Computed values

formula, symmetry, system, functional, remark, result
quartz (silicon dioxide), #154, "Zr dopant on a Si site, charge -1, spin 1/2, about C2 symmetry, nucleus: O with 1 Si at 1.58 Å and 1 Zr at 2.00 Å, 2.0 Å from the atom with the most spin, mean of 2 alike", r2SCAN on HSE06 geometries, "a lower, rearranged state exists; in a test radical the isotropic part was over 25% off the all-electron value", "¹⁷O A_iso -6.47 MHz; oxygen-17 anisotropic hyperfine constant b, defined by A∥ = a + 2b -4.37 MHz"
diamond cubic Si, Fd-3m, "vacancy of Si next to interstitial F, charge +1, atom: Si with 1 F at 1.66 Å and 3 Si at 2.33 to 2.36 Å, 1.7 Å from the defect", PBEsol ΔSCF on r2SCAN geometries, such values missed their lab check; one k-point can split like atoms by about 0.3 eV; the frozen core may make Si's shifts 10 to 20% too large, Si 2p BE shift vs. pristine crystal 1.11 eV
OH-terminated amorphous Al2O3 (7.2 OH nm⁻²), -, "reaction WF6 → WF5* + F*, 1.11 nm² cell", rev-vdW-DF2//r2SCAN+rVV10, not checked against measurements; one patch of a glass that a learned potential made; other bonds change too; the slab has a lower form, reaction energy from the separated reactants to the adsorbed products -1.28 eV
bare Mo(110) slab, -, "B atom (bonded to 3 Cl, and to 3 Mo of the surface) of intact adsorbed BCl3, coverage 0.89 per nm²", r2SCAN on r2SCAN+rVV10 geometries, "at best metastable, as a reacted form is lower", "atoms-in-molecules (AIM) charge on B in the ground state 1.10 e; Bader charge on B in the core-hole state, including the charge of the hole 0.00 e; increase in the adsorbate's Bader electron population with the core hole (an overestimate of the charge transfer) 0.87"
tetragonal Cu2Si2Sr, #139, r2SCAN structure, r2SCAN + spin-orbit coupling, -, "a-axis ρ₀λ figure of merit in the constant-mean-free-path approximation 13.9 ×10⁻¹⁶ Ω m²; ρ₀λ product along c (constant mean free path approximation) 10.4 ×10⁻¹⁶ Ω m²; ρ·λ (constant-MFP model, with ρ taken as 3/Tr σ) 12.5 ×10⁻¹⁶ Ω m²"
"amorphous mixed oxide of indium, gallium and zinc in the atomic proportions 2:1:2", -, "O atom (bonded to 1 In, 1 Ga and 2 Zn; to 1 In, 1 Ga and 1 Zn without the defect; 3.46 Å from the defect) at an O vacancy holding one H (charge +1; as H on metal; the missing O was bonded to 1 In and 2 Ga; nearest metals Ga at 2.1 Å, Ga at 2.4 Å, In at 2.7 Å, Zn at 3.2 Å and Zn at 3.2 Å)", HSE06 on r2SCAN geometries, such values missed their lab check; a learned potential made the glass, ¹⁷O NMR quadrupolar coupling parameter C_Q 4.58 MHz
wurtzite CoO(0001) with 5.7 bridging OH per nm² (a model of cobalt's native oxide) versus amorphous SiO2 with 4.1 OH per nm², -, "initial uptake of MoOF4 with no inhibitor, precursor at 10 Pa", transition-state theory on optB88-vdW//r2SCAN+rVV10 (no better than guessing on published processes), "r2SCAN+rVV10 missed its lab check on sticking probabilities; first steps on ideal surfaces, not a film's selectivity; one patch of a glass that a learned potential made; the limits are for a further step that takes 1 s or no time; the slab has a lower form; this approach missed its lab check on selectivity; this method nearly closes the oxide's gap; uptake on oxidised Co may be too high", "lower-bound log₁₀ uptake-rate ratio, oxidised Co/SiO2, at 550 °C -0.3; upper bound on log10(r_ox-Co/r_SiO2) at 550 °C 1.5"
the reaction SiClF* → SiCl* + F* on Si-terminated C49-TiSi2(021) (axes a < c < b), -, -, rev-vdW-DF2, not checked against measurements, "energy change of the surface reaction, each species adsorbed on its own -0.19 eV"
an O vacancy with added 2 H near the interface of amorphous Al2O3 on amorphous InGaZnO4, -, 6.6 Å into the amorphous InGaZnO4 from interface 2, r2SCAN, one site in one model; a lower structure may be missing; the passivant doesn't stay bonded at the defect; a nearby site is lower; a lower state of another sort isn't counted; an unsure charge correction; not checked against measurements, "binding energy of 2 H relative to free atoms (positive = bound), with the Fermi level at the valence band maximum of amorphous InGaZnO4 8.95 eV; total energy gain from adding 2 free H atoms, with the Fermi level in the middle of the gap of amorphous InGaZnO4 7.44 eV; binding energy against dissociation into 2 free H atoms (positive = bound), at E_F = E_C of amorphous InGaZnO4 5.93 eV"
sinoite (disilicon dinitride oxide), -, "Fe dopant on a Si site, charge -1, spin 5/2, about C1 symmetry, nucleus: N with 2 Si at 1.67 to 1.68 Å and 1 Fe at 1.90 Å, 1.9 Å from the atom with the most spin", HSE06, -, smallest-magnitude principal value of the ¹⁴N hyperfine tensor 3.58 MHz; ¹⁴N principal hyperfine coupling constant (middle by magnitude) 5.12 MHz; largest-magnitude principal component of the nitrogen-14 hyperfine interaction 6.79 MHz; core-polarization contribution to the ¹⁴N isotropic hyperfine coupling constant -1.35 MHz
polar orthorhombic (Pca21) HfO2 with Ca on 3.12% of the cation sites and compensating vacancies on 1.56% of the O sites, -, "(001) film at -1% biaxial strain, one quasi-random Hf31CaO63 cell, uniform polarization reversal through the tetragonal structure", PBEsol, not checked against measurements, "polarisation switching barrier 63.7 meV per formula unit; energy of the switched state relative to the initial state, with the dopant sites unchanged 17.4 meV per formula unit; half the switched polarization along c 52.7 μC cm⁻²"
an isolated pair of neutral O and Ca atoms, -, "lowest electronic state found, head-on collision, by centre-of-mass energy", scalar-relativistic LDA, not checked against measurements, distance of closest approach at 1000 eV 0.3534 Å; distance of closest approach at 3000 eV 0.2171 Å
a-GaZnO (Ga:Zn = 1:5), -, "O atom (bonded to 1 Ga and 2 Zn; 3.02 Å from the defect) at an O vacancy holding one H (charge -1; as H on metal; the missing O was bonded to 4 Zn; nearest metals Zn at 1.4 Å, Zn at 1.6 Å, Zn at 1.8 Å, Zn at 2.2 Å and Zn at 3.6 Å)", LAK on r2SCAN geometries, "such values missed their lab check; a learned potential made the glass; metals trap two of the electrons, and in HSE06 such forms are almost never as stable as charge +1; the sign means little, as η is near 1", ¹⁷O NMR quadrupolar coupling parameter C_Q -3.19 MHz
2H-molybdenum(IV) sulfide, -, "Nb dopant on a Mo site next to H in an interstitial position, 2H polytype, at the measured lattice, charge 0, Cs symmetry, local vibrational mode: the 3rd highest of 3, a bend or wag of H across its bond to S", PBEsol, the structure may be metastable in r2SCAN; may lie within the host's longitudinal optical band, ω_harm 455 cm-1
CH2/Ir(211), -, -, rev-vdW-DF2, -, "shortest interfacial C–Ir bond, adsorbate C to surface Ir 2.06 Å; C–H bond distance in the adsorbate 1.10 Å"
MoF6(a) + Si(a) → MoF5(a) + SiF(a) on Mo3Si(110) (Si-terminated), -, -, r2SCAN+rVV10//rev-vdW-DF2, the same calculation in rev-vdW-DF2 missed its lab check, activation energy relative to the separately adsorbed reactants 0.99 eV
CH3CO* dissociation to CH3C* + O* at the (111) surface of rhodium, -, -, optB88-vdW//rev-vdW-DF2, not checked against measurements, "energy change of the surface reaction, each species adsorbed on its own -0.31 eV"
amorphous InGaZnO4, -, "O atom (bonded to 1 In, 2 Ga and 1 Zn at 1.91 to 2.33 Å), defect-free, quenched sample 1", r2SCAN with semicore states, such values missed their lab check; a learned potential made the glass, ¹⁷O NMR quadrupolar coupling parameter C_Q -3.01 MHz
free-standing (011) slab of polar orthorhombic (Pca21) ZrO2 with 8 cation layers, -, "polar axis c, 1×2 cell, with 1 × (OH⁻ added on the positive face and H⁺ added on the negative face) per 76 Å² cell", r2SCAN+rVV10, not checked against measurements, mean bond length of oxygen with 2 cation neighbours on the positively polarised face 2.00 Å; mean Bader charge of 2-coordinate oxygen at the positively polarised face -1.26 e; mean bond length of oxygen with 3 cation neighbours on the positively polarised face 2.14 Å; mean Bader charge of 3-coordinate oxygen at the positively polarised face -1.31 e; mean bond length of oxygen with 4 cation neighbours on the positively polarised face 2.21 Å; mean Bader charge of 4-coordinate oxygen at the positively polarised face -1.36 e
Zr(0001) substrate with a pseudomorphic Al coating, -, -, RPBE, the same calculation in r2SCAN+rVV10 missed its lab check on wetting; the slab's magnetism may be an artefact, "per-atom energy of deposited monolayer 1 relative to the unstrained bulk metal (negative if the film wets the substrate) -0.40 eV; per-atom energy of added monolayer 2 with the unstrained bulk metal as zero 0.08 eV; per-atom energy of added monolayer 3 with the unstrained bulk metal as zero 0.04 eV; surface energy change Δγ at 1 ML, with the film metal referenced to its bulk -0.69 J/m2; monolayer binding energy per adatom, relative to atoms in vacuum, for the first ML (> 0 if bound) 3.55 eV; energy per atom to bury the first monolayer beneath the top substrate layer 0.06 eV"
"calcium- and zirconium-codoped wurtzite Al0.75Sc0.25N, with 2.08% and 2.08% of cation sites occupied, respectively", -, "stress-free, one quasi-random Al34Sc12ZrCaN48 cell, lowest unconstrained path found for polarization reversal in 48 formula units", HSE06 on r2SCAN+rVV10 geometries, not checked against measurements, polarisation switching barrier 70.0 meV per formula unit
free pair of neutral tin and iodine atoms, -, lowest electronic state found, scalar-relativistic r2SCAN, -, HOMO energy at 0.35 Å -1.22 eV; HOMO energy at 0.4 Å -1.43 eV; HOMO energy at 0.45 Å -3.35 eV; HOMO energy at 0.5 Å -4.80 eV; HOMO energy at 0.6 Å -5.66 eV; HOMO energy at 0.7 Å -4.37 eV
sulfur atom in place of aluminum at the Σ5 [001](310) symmetric tilt grain boundary in L12 Al3Sc, -, one solute atom per 1.06 nm², r2SCAN, not checked against measurements, "lowest segregation energy, referenced to a substitutional site in bulk Al3Sc (negative values favour segregation) -1.93 eV"
SiH4 adsorbed on fluorinated rutile SnO2(110) with 4.7 terminal and 4.7 bridging F per nm², -, "coverage 0.78 per nm², intact", HSE06-D3//r2SCAN+rVV10, "not checked against measurements; depends on the slab's thickness; at best metastable, as a reacted form is lower in r2SCAN+rVV10", ΔE_ads (negative means binding) -0.26 eV
β-Si3N4(0001) with NH2 and NH coverages of 6.0 and 6.0 nm⁻², -, "band of the rock of NH2 bonded to Si (the higher in wavenumber of 2 such; one mode per cell) at the reacting site after the step N-H* + SiMe3(NMe2) → N-SiMe2(NMe2)* + CH4, 1.5 nm² cell", r2SCAN+rVV10, not checked against measurements; the product may have lower forms, infrared intensity per cell for polarization perpendicular to the surface 13 km/mol
rhodium cluster (n = 4) on a bare TiC(100) substrate, -, lowest flat-lying form, r2SCAN+rVV10, -, "shortest Rh-Rh distance in the cluster 2.58 Å; shortest distance to a surface C atom 1.91 Å; net atomic charge summed over the cluster, Bader method -0.62 e; sum of the Hirshfeld spin moments of the cluster atoms 2.4 Bohr magnetons; E_adh, frozen free-cluster reference (positive = bound) 11.02 eV"
a-GaZnO (Ga:Zn = 1:1), -, "O atom (bonded to 1 Ga and 3 Zn at 1.84 to 2.21 Å), defect-free, quenched sample 1", HSE06 on r2SCAN geometries, such values missed their lab check; a learned potential made the glass, ¹⁷O NMR quadrupolar coupling parameter C_Q -2.26 MHz
the gas-phase dissociation dmap⁻ → (CH3)2NCH2CHCH3 + O⁻, -, parent molecule: 1-dimethylamino-2-propoxyl radical, ωB97M-V//ωB97X-D3(BJ), not checked against measurements, D(0 K) 4.40 eV
Al(Me-amd)(CH3)2 adsorbed on Al/Co-terminated CoAl(110), -, "Me-amd: N,N'-dimethylacetamidinate", optB88-vdW//rev-vdW-DF2, the same calculation in rev-vdW-DF2 missed its lab check; a bond is so stretched that an adsorbate may be little more than its pieces, "binding energy to the surface (negative if bound) -1.85 eV; formation energy relative to Al(s), CH4(g), NH3(g) and H2(g) 2.44 eV"
gaseous tris(acetylacetonato)cobalt (Co(acac)3), -, "O atom (bonded to C and Co; one of 6 alike), isolated molecule", r2SCAN ΔSCF on r2SCAN+rVV10 geometries, -, "vacuum-referenced O 1s core-level binding energy calibrated against one experimental peak 536.64 eV; XPS chemical shift of O 1s vs. O bonded to 2 H in H2O(g) -3.26 eV; O 1s BE shift, initial-state part (reference: O bonded to 2 H in gas-phase H2O) -0.23 eV; O 1s final-state shift (screening part only) vs. O bonded to 2 H in H2O(g) -3.03 eV"
bare W(110) slab, -, "Cl atom (bonded to Hf) of intact adsorbed HfCl4, coverage 0.88 per nm²", r2SCAN ΔSCF on r2SCAN+rVV10 geometries, "not checked against measurements; a charge-transfer final state, so the main line may lie higher", "chemical shift of the chlorine 2p3/2 binding energy relative to chlorine bonded to hafnium in HfCl4 vapour, corrected by adding the work function of the adsorbate-free surface -2.98 eV; electronic relaxation part of the work-function-corrected chlorine 2p3/2 XPS shift vs. Cl attached to Hf in HfCl4 vapour (Φ of the adsorbate-free surface added) -2.02 eV"
HF-induced Si–N scission of Si(OSiH3)2(NH2)-NHSiH3 (SiON cluster model) in water, -, "3 further explicit waters, etchant at 1 mol/L, associative path", ωB97M-V/SMD//B3LYP-D4, this method missed its lab check, ΔG(separated reactants → adduct IM3) at 25 °C -42.8 kJ mol⁻¹; ΔG‡ of TS4 (Si–N bond scission) measured from the separated reactants at 25 °C -28.8 kJ mol⁻¹; ΔG of the product complex vs. separated reactants (25 °C) -66.9 kJ mol⁻¹